Compound	Space group	Case	Functional	Result	lab value
trigonal TiPtS2Se2	P-3m1, #164	on the lattice of TiSnS2Se2	HSE06	calculated smallest direct gap 0.603 eV	-
Ca2Ni4AgSb3	P-4m2	-	HSE06	volume 19.1 Å³/atom	-
TiPt7	P-6m2	-	PBEsol	bulk modulus 274 GPa	-
cubic manganese germanide Mn3Ge	Pm-3m, #221	-	WC	density of states within about 0.2 eV of the Fermi level 1.117 states/eV per atom; mean Fermi velocity 1.858 10⁵ m/s; spin polarisation near the Fermi level 63.48 %; largest spin moment on one atom 1.658 μB	Mn3Ge (hexagonal, P63/mmc): ordered moment = 2 μB (for Mn, neutron diffraction)
SrMnGa	P4/nmm	-	PBEsol	density of states within about 0.2 eV of the Fermi level 0.790 states/eV per atom; spin polarisation near the Fermi level 10.22 %; shear modulus (Hill average) 22.75 GPa; Young's modulus (Hill average) 55.68 GPa; elastic constant C11 82.45 GPa; elastic constant C12 -4.14 GPa	-
trigonal B3Al3As2Sb4	P3m1, #156	-	r2SCAN	volume 22.1 Å³/atom	-
rhombohedral magnesium gallium oxide	R3m, #160	-	PBEsol	volume 10.3 Å³/atom	-
tetragonal CaTl2Po4	I4/mmm, #139	-	PBEsol	calculated band gap 0.00 eV	-
Ba4CaTe5	R-3m	-	B1WC	calculated band gap 2.31 eV	-
tetragonal RhCo3Ni2Ga6 intermetallic	I4/mmm, #139	+1.5% biaxial strain in the (110) plane	PBEsol	density of states within about 0.4 eV of the Fermi level 0.583 states/eV per atom; spin polarisation near the Fermi level -4.86 %; largest spin moment on one atom 0.460 μB; energy relative to the unstrained cell 2.830 meV/atom; mean in-plane stress, positive in tension 2.317 GPa	-
tetragonal BaZnGa2Al intermetallic	I-4m2, #119	-	r2SCAN	density of states within about 0.2 eV of the Fermi level 0.326 states/eV per atom	-
orthorhombic K2SiAsP	Ima2, #46	-	PBEsol+D3	mean electron mass 0.70 m_e	-